{"compound": "WTe₂ (tungsten(IV) telluride)", "space_group": "Pmn2₁, no. 31", "method": "PBE+U", "remark": "the highest polar mode's", "transverse optical phonon frequency at the Γ point [cm-1]": 165}
{"compound": "zinc-blende boron monophosphide", "method": "BEEF-vdW", "transverse optical phonon frequency at the Γ point [cm-1]": 803, "measured": "zone-centre TO phonon 799 cm⁻¹ (zincblende, 298 K, Raman scattering)"}
{"compound": "B2 caesium iodide", "method": "PET-OMAD, harmonic, on a structure that the potential relaxed and DFT didn't", "transverse optical phonon frequency at the Γ point [cm-1]": 53.8, "measured": "zone-centre TO phonon 62 cm⁻¹ (infrared reflectivity oscillator fit)"}
{"compound": "rock-salt magnesium monosulfide", "space_group": "Fm-3m, no. 225", "method": "DFT (PBE)", "transverse optical phonon frequency at the Γ point [cm-1]": 223, "measured": "zone-centre TO phonon 251 cm⁻¹ (NaCl type)"}
{"compound": "K₃SbS₄ (potassium tetrathioantimonate)", "space_group": "Cmc2₁, no. 36", "method": "r2SCAN+D3", "remark": "the highest polar mode's", "transverse optical phonon frequency at the Γ point [cm-1]": 376}
{"compound": "GdFeO3", "space_group": "Pnma", "method": "HSE06+D3", "remark": "the highest polar mode's", "transverse optical phonon frequency at the Γ point [cm-1]": 562}
{"compound": "alpha-potassium acid fluoride", "space_group": "I4/mcm, no. 140", "method": "r2SCAN0", "remark": "the highest polar mode's", "transverse optical phonon frequency at the Γ point [cm-1]": 1352}
{"compound": "rock-salt rubidium chloride", "space_group": "Fm-3m, no. 225", "method": "BEEF-vdW", "transverse optical phonon frequency at the Γ point [cm-1]": 104, "measured": "zone-centre TO phonon 118 cm⁻¹ (single crystal, far-infrared absorption)"}
{"compound": "BN", "space_group": "F-43m", "method": "B3LYP", "transverse optical phonon frequency at the Γ point [cm-1]": 1052, "measured": "zone-centre TO phonon 1054.7 cm⁻¹ (cubic, zinc blende, 298 K, Raman scattering)"}
{"compound": "MgO (magnesium monoxide)", "method": "DFT (PBEsol)", "transverse optical phonon frequency at the Γ point [cm-1]": 387, "measured": "zone-centre TO phonon 396 cm⁻¹ (cubic)"}
{"compound": "rock-salt barium monoselenide", "space_group": "Fm-3m, no. 225", "method": "BLYP", "transverse optical phonon frequency at the Γ point [cm-1]": 92.0, "measured": "zone-centre TO phonon 100 cm⁻¹"}
{"compound": "rock-salt lithium hydride", "method": "r2SCAN+D3", "transverse optical phonon frequency at the Γ point [cm-1]": 651, "measured": "zone-centre TO phonon 587 cm⁻¹ (7Li isotope, infrared reflectivity)"}
{"compound": "LiF (lithium fluoride)", "method": "rev-vdW-DF2", "transverse optical phonon frequency at the Γ point [cm-1]": 297, "measured": "zone-centre TO phonon 307 cm⁻¹ (cubic)"}
{"compound": "CaF2", "space_group": "Fm-3m", "method": "optB88-vdW", "transverse optical phonon frequency at the Γ point [cm-1]": 255, "measured": "zone-centre TO phonon 257 cm⁻¹ (fluorite, F1u mode, infrared)"}
{"compound": "3C-SiC", "space_group": "F-43m", "method": "revTPSS", "transverse optical phonon frequency at the Γ point [cm-1]": 785, "measured": "zone-centre TO phonon 794.2 cm⁻¹ (3C, Raman spectroscopy)"}
{"compound": "K₃YF₆ (potassium hexafluoroyttrate)", "space_group": "P2₁/c, no. 14", "method": "PBE+D3", "remark": "the highest polar mode's", "transverse optical phonon frequency at the Γ point [cm-1]": 399}